amorphous InGaZnO4 of low density (5.53 g/cm³), O atom (bonded to 2 In and 1 Ga; 3.48 Å from the defect) at interstitial H (charge -1; as H on metal; nearest metals In at 1.8 Å, In at 2.0 Å, In at 3.3 Å, Zn at 3.4 Å and Ga at 3.4 Å) / DFT (r2SCAN) (remark: not checked against measurements; a learned potential made the glass; usually not the lowest form at this charge; without the cell's charged background, about 0.2 eV higher per unit of positive charge; with the core hole its sign may differ) / initial-state O 1s binding energy relative to the average for oxygen in the defect-free film -0.27 eV / O 1s binding energy shift without final-state effects, relative to the same atom in the absence of the defect -0.01 eV
amorphous In-Ga-Zn oxide (In:Ga:Zn = 5:1:6), In atom (bonded to 6 O; 2.62 Å from the defect) at interstitial H (charge -1; as H on metal; nearest metals Zn at 1.7 Å, In at 2.0 Å, In at 2.6 Å, Zn at 3.0 Å and Ga at 3.1 Å) / LAK on r2SCAN geometries (remark: such values missed their lab check, which had only other elements; a learned potential made the glass; usually not the lowest form at this charge) / ¹¹⁵In quadrupole coupling C_Q (eQV_zz/h) 184 MHz
wurtzite aluminum nitride, N–H defect pair (N_i–H_i), charge 0, atom: N with 4 Al at 1.84 to 1.89 Å, 2.5 Å from the defect / r2SCAN ΔSCF (remark: such values missed their lab check) / N 1s core-level shift (CLS) referenced to the ideal bulk crystal -0.34 eV / initial-state contribution to the N 1s core-level shift relative to the perfect crystal -0.37 eV / final-state term of the N 1s CLS (referenced to the defect-free bulk) 0.03 eV
gas-phase reaction Hf(OEt)4 → Hf(OEt)3 + OEt / a collision-limit estimate on r2SCAN-D4//PBE0-D3(BJ) (remark: not checked against measurements) / upper limit of log10 k∞ (k∞ in s⁻¹) at 200 °C -30.9 / upper limit of log10 k∞ (k∞ in s⁻¹) at 300 °C -22.0 / upper limit of log10 k∞ (k∞ in s⁻¹) at 400 °C -15.7
HfCp2Cl2 adsorbed on amorphous SiO2 with 4.1 Si-CH3 per nm², undissociated, 0.69 molecules/nm² / HSE06-D3//r2SCAN+rVV10 (remark: not checked against measurements; one small patch, and a learned potential made the glass) / adsorption energy, negative when adsorption is favourable -0.84 eV
gaseous Ir(PH3), name: (phosphine)iridium / r2SCAN-D4//ωB97X-D3(BJ) (remark: not checked against measurements) / vertical ionization potential 7.51 eV / AIE 7.44 eV / vertical first electron affinity 0.68 eV
[Au(OH)4]⁻ in aqueous solution, square planar, S = 0 / ωB97M-V/SMD//B3LYP-D4 with no outer waters / Au charge in Knizia's intrinsic atomic orbital scheme 1.44 e / average IAO charge per hydroxide ligand -0.61 e / IAO charge on the most positive H 0.387 e
amorphous In-Ga oxide (In:Ga = 1:1), O atom (bonded to 1 In and 2 Ga; 3.30 Å from the defect) at an O vacancy (charge +2; the missing O was bonded to 4 In; nearest metals In at 2.1 Å, In at 2.2 Å, In at 2.5 Å, In at 2.7 Å and Ga at 3.7 Å) / LAK on r2SCAN geometries (remark: such values missed their lab check; a learned potential made the glass) / ¹⁷O quadrupolar coupling constant C_Q 5.89 MHz
bare amorphous Al2O3, reaction Hf(NMe2)4 → Hf(NMe2)3* + NMe2* (Hf(NMe2)4 = tetrakis(dimethylamido)hafnium) at a full inhibitor layer of (dimethylamino)trimethylsilane (bound by SiMe3(NMe2) → SiC4H12N* + CH3*; 0.9 per nm²), 1.11 nm² cell, gas at 10 Pa / transition-state theory on r2SCAN+rVV10 (remark: not checked against measurements; an unconfirmed saddle; one patch of a glass that a learned potential made; with estimated vibrations) / log10 of the pre-exponential factor for the reaction from the adsorbed state in s⁻¹ at 250 °C 8.7 / base-10 logarithm of the unimolecular rate constant from the adsorbed state in s⁻¹ at 250 °C -4.4
NiAl(110) (clean surface), I atom (bonded to Ti, and to Ni of the surface; one of 2 alike) of intact adsorbed TiI4, adsorption density 1.08 nm⁻² / r2SCAN ΔSCF on r2SCAN+rVV10 geometries (remark: its lab check passed, but had no case like this; at best metastable, as a reacted form is lower) / iodine 3d5/2 electron binding energy below the Fermi level after calibration against a single experimental peak 619.66 eV
gas-phase reaction Zn(allyl)Me → ZnMe + allyl / a collision-limit estimate on PBE0-D3(BJ) (remark: not checked against measurements) / upper limit of log10 k∞ (k∞ in s⁻¹) at 200 °C -7.5 / upper limit of log10 k∞ (k∞ in s⁻¹) at 300 °C -3.1 / upper limit of log10 k∞ (k∞ in s⁻¹) at 400 °C -0.1
reaction [MoO2F(OH)(H2O)2] (distorted octahedral, S = 0) → [MoO2F(OH)(H2O)] (trigonal bipyramidal, S = 0) in water, reaction balanced with liquid water / PBE0-D3(BJ)/SMD//B3LYP-D4 with no outer waters (remark: not checked against measurements) / standard Gibbs energy change (ΔG°, 25 °C) 3.5 kJ mol⁻¹